Computed values

| Crystal | System | Method | Remark | Stable charge from the valence band maximum to the conduction band minimum of Si0.75Ge0.25 [e] |
|---|---|---|---|---|
| N dangling bond (backed by two Si) with Se in place of the N near the interface of nitrided SiO2 on Si0.75Ge0.25(110) strained to Si | distance from interface 2 into the Si0.75Ge0.25: 0.2 Å | r2SCAN | one site in one model; shallow levels aren't counted | 0.00 |